First-principles data

With TASK on r2SCAN geometries, we obtain for P-doped SiGe (F-43m, 2.2×10²⁰ cm⁻³, 0.926% of Ge sites substituted) (long-range-ordered alloy, regularly spaced neutral dopants, constrained to the pristine r2SCAN cell, no SO coupling) (remark: not checked against measurements) a dopant scattering potential for electrons (rms matrix element times cell volume, between states 0.38 Å⁻¹ apart and 0.00 eV from the band edge) of 74 eV Å³.

Calculations on Si3Ge:Bi (P-4m2, [Bi] = 2.5×10²⁰ cm⁻³, 2.08% of Ge sites) (long-range-ordered alloy, regularly spaced neutral dopants, constrained to the pristine r2SCAN cell, no SO coupling) with DFT-r2SCAN (remark: not checked against measurements) yield a dopant scattering potential for electrons (rms matrix element times cell volume, between states 0.38 Å⁻¹ apart and 0.18 eV from the band edge) of 82 eV Å³.

Calculations on Ge:As (Fd-3m, [As] = 2.0×10²⁰ cm⁻³, 0.463% of Ge sites) (periodic dopants in the neutral charge state, undoped r2SCAN lattice vectors, spin-orbit effects omitted, bottom of the conduction band taken at L) with TASK on r2SCAN geometries (remark: not checked against measurements) yield a dopant scattering potential for electrons (rms matrix element times cell volume, between states 1.11 Å⁻¹ apart and 0.03 eV from the band edge) of 120 eV Å³.

With LAK on r2SCAN geometries, we obtain for Bi-doped SiGe (F-43m, 2.2×10²⁰ cm⁻³, 0.926% of Ge sites substituted) (long-range-ordered alloy, regularly spaced neutral dopants, constrained to the pristine r2SCAN cell, no SO coupling) (remark: not checked against measurements) a dopant scattering potential for electrons (rms matrix element times cell volume, between states 0.38 Å⁻¹ apart and 0.00 eV from the band edge) of 110 eV Å³.

Calculations on 4H-SiC:Ge (P63mc, 1.56% of Si sites, [Ge] = 7.6×10²⁰ cm⁻³) (periodic neutral impurity centers of 3m symmetry, hexagonal site with a first shell of 4 C, pristine r2SCAN lattice vectors, non-SOC calculation) with DFT-r2SCAN (remark: not checked against measurements; another form is close in energy, and other methods may prefer it) yield a dopant scattering potential for electrons (rms matrix element times cell volume, between states 1.18 Å⁻¹ apart and 0.00 eV from the band edge) of 5 eV Å³.

With LAK on r2SCAN geometries, we obtain for F-43m 3C-SiC with Sb impurities filling 3.7% of the Si sites (N_Sb = 1.8×10²¹ cm⁻³) (periodic charge-neutral doping, pristine r2SCAN lattice constants, SOC not included) (remark: not checked against measurements) a dopant scattering potential for electrons (rms matrix element times cell volume, between states 0.96 Å⁻¹ apart and 0.89 eV from the band edge) of 7 eV Å³.

With TASK on r2SCAN geometries, we obtain for β-Ga2O3:In (C2/m) with [In] = 3.2×10²¹ cm⁻³ (8.33% of the Ga sites) (neutral dopants periodically arranged on sites with 6-fold oxygen coordination, undoped lattice constants from r2SCAN, SOC omitted) (remark: not checked against measurements) a dopant scattering potential for electrons (rms matrix element times cell volume, between states 0.87 Å⁻¹ apart and 1.74 eV from the band edge) of 19 eV Å³.

Calculations on rhombohedral InGaZnO4 (R3m) with Be substituting for 11.1% of the Zn (1.4×10²¹ dopants per cm³) (layered Ga/Zn ordering, periodically repeated neutral impurities, r2SCAN lattice of the pure host crystal, spin-orbit coupling not included) with TASK on r2SCAN geometries (remark: not checked against measurements) yield a dopant scattering potential for electrons (rms matrix element times cell volume, between states 0.73 Å⁻¹ apart and 1.51 eV from the band edge) of 19 eV Å³.